Simulation summary

TiO$_{2}$ (space group No. 15)
functional: GGA-PBEsol
shortest Ti nearest-neighbor distance: 1.801 Å